DFT results

Mo3KTe3 (P6_3/m, #176) | DFT-PBE | computed band gap 0.00 eV
MoTaHfSi6 (P2, #3) | DFT-PBE | computed band gap 0.00 eV
Al3InO6 (Cm, #8) | PBE0@PBE | computed band gap 4.97 eV
ZnCdS2 (P3m1, #156) | DFT-PBE | computed band gap 1.27 eV